Calculated properties

r²SCAN on HSE06 geometries predicts that a F–Mn defect pair (F_{N}–Mn_{Ga}) in wurtzite GaN (charge -1, spin 5/2, about C1 symmetry, nucleus: Ga with 4 N at 1.91 to 1.97 Å, 3.15 Å from the atom with the most spin) (remark: the isotropic part lacks core polarization; in a test radical the isotropic part was over 25% off the all-electron value) has an isotropic hyperfine parameter a(⁶⁹Ga) of 10.4 MHz and a ⁶⁹Ga anisotropic hyperfine parameter b (A∥ = a + 2b) of 0.62 MHz.

DD-PBE0 on HSE06 geometries predicts that Be replacing Ga in beta-Ga2O3 (charge 0, spin 1/2, on the Ga site with 4 O at a mean 1.84 Å, about Cs symmetry, nucleus: Ga with 4 O at 1.82 to 1.86 Å, 3.24 Å from the atom with the most spin) (remark: the isotropic part lacks core polarization) has an isotropic hyperfine parameter a(⁶⁹Ga) of -2.18 MHz and a ⁶⁹Ga anisotropic hyperfine parameter b (A∥ = a + 2b) of 0.48 MHz.